Calculated properties

strontium ruthenium germanide (SrRu2Ge2) (Fddd)
functional: DFT (r2SCAN)
position of the reflectivity dip: 670 nm
reflectivity at the bottom of the spectral dip: 41 %

Ba2Ag4GeSb3 (P-4m2)
functional: r2SCAN+rVV10
position of the reflectivity dip: 620 nm
reflectivity at the bottom of the spectral dip: 35 %

MnPaGe2O8 (I-4m2)
functional: r2SCAN+U
position of the reflectivity dip: 680 nm
reflectivity at the bottom of the spectral dip: 9 %

manganese gold nitride (Mn7AuN2) (P4/mmm)
functional: DFT (r2SCAN)
position of the reflectivity dip: 480 nm
reflectivity at the bottom of the spectral dip: 42 %

Hf3O (R-3c)
functional: DFT (r2SCAN)
position of the reflectivity dip: 540 nm
reflectivity at the bottom of the spectral dip: 45 %

intermetallic Y5TaRu6 (Immm)
functional: DFT (r2SCAN)
position of the reflectivity dip: 450 nm
reflectivity at the bottom of the spectral dip: 39 %

intermetallic Sc2AgZn16 (R3m)
functional: DFT (r2SCAN)
position of the reflectivity dip: 600 nm
reflectivity at the bottom of the spectral dip: 54 %

barium rhodium indium germanide (BaRhInGe) (P4/nmm)
functional: DFT (r2SCAN)
position of the reflectivity dip: 520 nm
reflectivity at the bottom of the spectral dip: 43 %